DFT results

compound, space group, case, method, electron affinity χ [eV]
(100)-oriented InAl2Sb3 surface, "C2, no. 5", 13.3 Å film, r²SCAN, 3.9